Calculated properties

Compound  Symmetry  Method  Volume per atom [Å3/atom]
C14 ZrAl2  P63/mmc  EAM (force field)  18.6